1. Hf2 N1 Zn1 [P6₃/mmc, no. 194], at 6 GPa: r2SCAN+SOC volume 14.9 Å³/atom
2. Ag5 Al1 [P4/mmm, no. 123]: EAM (force field) volume 16.9 Å³/atom
3. Ge1 Ir1 Pt1 [F4̄3m, no. 216]: DFT (LDA) volume 15.7 Å³/atom
4. CdSiAs₂ (cadmium silicon arsenide) [P4̄m2, no. 115]: PET-OMAD-S (machine-learned potential) volume 23.9 Å³/atom
5. Ge6 Ta2 V1 [C222, no. 21]: r2SCAN+rVV10 volume 15.5 Å³/atom
6. Bi1 I1 Na2 O6 [Fm3̄m, no. 225]: DFT-HSE06 volume 14.1 Å³/atom
7. Ag1 In1 Se4 Zn2 [I4̄2m, no. 121], -1.5% biaxial strain in the (001) plane: DFT-HSE06 volume 25.3 Å³/atom
8. Bi1 Mo3 [Pm3̄n, no. 223]: DFT-r2SCAN volume 17.3 Å³/atom
9. Mo2 Nb3 W2 [R3̄m, no. 166]: DFT-r2SCAN volume 16.6 Å³/atom
10. As2 Bi1 Cs1 Zn4 [P4/mmm, no. 123]: HISS+SOC volume 25.5 Å³/atom
11. C1 Ge2 Sn1 [R3m, no. 160], at 4 GPa: DFT-PBEsol volume 18.5 Å³/atom
12. Cu2 P2 Zr1 [P3̄m1, no. 164], +3% uniaxial strain along [0001]: DFT-PBEsol volume 15.2 Å³/atom